Simulation summary

| Formula | Case | Theory | Remark | Result |
|---|---|---|---|---|
| monoclinic HfO2 | Cu(i)-Sc(Hf), charge +1, spin 1/2, about C1 symmetry, nucleus: Cu with 4 O at 1.90 to 1.93 Å, 1 Sc at 2.51 Å and 1 Hf at 2.59 Å, part of the defect and with the most spin | PBEsol on HSE06 geometries | - | integrated spin magnetization in the atom's Voronoi volume 0.517 electrons |
| 4H-SiC | Ti(Si)-Ga(Si), 4H polytype, charge 0, spin 1/2, on the hexagonal site of Si and the quasi-cubic site of Si, about Cs symmetry, nucleus: Si with 4 C at 1.88 to 1.90 Å, 1.88 Å from the atom with the most spin, mean of 2 alike | hybrid DFT (HSE06) | probably depends on the cell's size | integrated spin magnetization in the atom's Voronoi volume 0.010 electrons; s-orbital spin population in the atom's PAW sphere -0.002 electrons; l = 1 component of the spin population in the atom's PAW sphere 0.004 electrons; atomic d spin population ρd (PAW sphere) 0.009 electrons |